DFT results

Calculations on Ag$_{4}$Hg$_{2}$SiGeS$_{6}$Te$_{2}$ (Pm) with GGA-PBEsol yield a ΔH$_{mix}$ relative to Ag$_{2}$HgGeS$_{3}$Te (Cm) and Ag$_{2}$HgSiS$_{3}$Te (Cm) of 0.778 meV atom⁻¹.